Calculated properties

Compound & Space group & System & Theory & Result \\
\hline
Ga & Cmce & +3.6% shear strain between [010] and [001] & DFT (PBEsol) & density of states within about 0.2 eV of the Fermi level 0.217 states/eV per atom; mean Fermi velocity 7.822 10⁵ m/s; Drude plasma energy (mean over directions) 6.139 eV; resistivity times mean free path, ρλ (mean over directions) 16.03 10⁻¹⁶ Ω m²; energy relative to the unstrained cell 3.127 meV/atom; shear stress 1.423 GPa \\
Pt2Si & I4/mmm & +2.25% uniaxial strain along [100] & DFT (PBE) & density of states within about 0.2 eV of the Fermi level 0.271 states/eV per atom; mean Fermi velocity 9.842 10⁵ m/s; energy relative to the unstrained cell 3.832 meV/atom; uniaxial stress, positive in tension 3.330 GPa \\
cubic AuIn2 & Fm-3m & uniaxially strained by -0.5% along [001] & DFT (PBE) & density of states within about 0.2 eV of the Fermi level 0.351 states/eV per atom; mean Fermi velocity 11.63 10⁵ m/s; energy relative to the unstrained cell 0.074 meV/atom; uniaxial stress, positive in tension -0.185 GPa \\
face-centered cubic Zr & - & - & DFT-LDA & density of states within about 0.2 eV of the Fermi level 1.366 states/eV per atom; mean Fermi velocity 5.320 10⁵ m/s \\